With B3LYP-D4/C-PCM with 12 explicit outer waters, we obtain for [Co(NO₃)₂(H₂O)₄]+ in aqueous media (octahedral, singlet, ligand bound by 2 O; ligand, in any protonation state: nitrate) a mean bond length from Co to the ligand's O of 1.930 Å, a mean bond length from Co to water of 1.909 Å, a number of hydrogen bonds donated to the outer waters of 7 and a number of hydrogen bonds accepted from the outer waters of 4.